First-principles data

* ordered Cs0.5K0.5Br [P-3m1], biaxial ε_∥ = +0.75%, (0001) plane: GW (G0W0 from PBE) computed smallest direct gap 6.659 eV
* MnFeNi2 [Pmmm], at the lattice parameters of MnFePt2: PW91 net magnetic moment 0.00 μB per atom
* CdCoSeTe [Cm]: GGA-PBEsol volume 25.5 Å³ per atom
* Ga5AlAs6 [P3m1]: GFN1-xTB (tight binding) bulk modulus 47 GPa
* Hf4Ti2CN5 [P-3m1]: PET-OMAD-S (machine-learned potential) bulk modulus 246 GPa
* TiWCo4 [F-43m], biaxial ε_∥ = +0.75%, (111) plane: GGA-PBE net magnetic moment 0.28 μB per atom
* PtVGeSi [Pm], +1.5% biaxial strain in the (001) plane: GGA-PBEsol lattice constant a 5.799 Å, lattice constant b 3.310 Å, lattice constant c 6.309 Å, density 9.512 g/cm³, mean distance to the nearest neighbour 2.478 Å, shortest distance from Pt to its first shell of neighbours 2.387 Å
* VSn2S3Se3 [P3m1], uniaxial strain ε = -1.2% along [1-100]: PBE+D3(BJ) volume 21.9 Å³ per atom
* Hf3ZrCN3 [Pmm2]: GGA-PBEsol volume 11.7 Å³ per atom
* PbSc2B2O7 [R32]: MACE-MPA-0 (machine-learned potential) (remark: without LO-TO splitting) highest zone-center phonon frequency 1161 cm⁻¹
* ordered Sn0.2Ge0.8S [Cm]: MACE-MPA-0 (machine-learned potential) volume 22.2 Å³ per atom
* Co3Cu [P-6m2]: SevenNet-0 (machine-learned potential) formation energy 0.07 eV per atom
* BiSbSe2Te, sheet: optB86b-vdW computed band gap 0.83 eV
* wurtzite ZnO, uniaxial strain ε = -1% along [1-100]: PW91 mean electron effective mass 0.16 electron masses [expt.: unstrained ZnO (P63mc): electron mass 0.24 m_e (298 K)]
* ordered CuI0.25Cl0.75 [P-43m], biaxial ε_∥ = -1%, (111) plane: GFN1-xTB (tight binding) (remark: without LO-TO splitting) highest zone-center phonon frequency 244 cm⁻¹
* Ca2ScTaO6 [Pmm2]: GGA-PBE (remark: doubtful) hole mass (harmonic mean over directions) 1.602 m_e
* W3GeSi5 [Cm]: GGA-PBEsol formation energy -0.37 eV per atom
* Mg2SnO4 [Pbam]: AM05 energy relative to the Imma structure 25.40 meV/atom
* Cd6SeTe5 [P-3m1]: GGA-PBEsol density 7.333 g/cm³, mean distance to the nearest neighbour 2.955 Å, lattice constant a 4.179 Å, lattice constant c 20.83 Å, mean distance from the Cd site to its 6 nearest neighbours 2.973 Å
* HfZr3CN3 [P3m1]: GGA-PBEsol density of states within about 0.2 eV of the Fermi level 0.265 states/eV per atom
* InAlP2 [R3m], +1.2% uniaxial strain along [11-20]: r2SCAN meta-GGA computed smallest direct gap 1.865 eV [expt.: Al0.5In0.5P (alloy, F-43m): smallest direct gap 2.61 eV (film, 6e+17 carriers per cm³, p-type cladding layer in laser structure, photoreflectance)]
* PrOBr [P4/nmm]: LAK computed band gap 0.78 eV
* Ag6TeSe5 [P3m1], uniaxial strain ε = +1.5% along [0001]: PET-OMat-S (machine-learned potential) volume 27.1 Å³ per atom
* CoCuIn [P63/mmc]: MACE-MPA-0 (machine-learned potential) elastic constant C44 32.51 GPa
* TaMoN2 [P-6m2]: GGA-PBE density of states within about 0.2 eV of the Fermi level 0.529 states/eV per atom, mean Fermi velocity 3.518 10⁵ m/s
* CaMg2Bi2 [P-3m1]: GW (G0W0 from PBE) computed band gap 1.15 eV
* Ga4I7 [R-3m], at the lattice parameters of Ga4Br7: r2SCAN meta-GGA mean electron effective mass 0.26 electron masses
* B3Al2Sb5 [Imm2]: GGA-PBEsol volume 21.9 Å³ per atom
* Cu2CdZnO4 [P4/mmm]: SevenNet-l3i5 (machine-learned potential) (remark: without LO-TO splitting) highest zone-center phonon frequency 562 cm⁻¹
* Fe2PtNi [Pmmm]: DFT-LDA (remark: doubtful: it includes the strain energy of another functional's geometry) formation energy -0.03 eV per atom
* fcc PtH: PET-OMat-S (machine-learned potential) (remark: doubtful: the cell is unstable against strain in DFT) elastic constant C11 109.8 GPa, elastic constant C12 173.1 GPa, elastic constant C44 -34.45 GPa
* CuFePt2F12 [P-1]: PET-OMat-S (machine-learned potential) lowest optical phonon at the zone centre (negative if imaginary) 71.33 cm⁻¹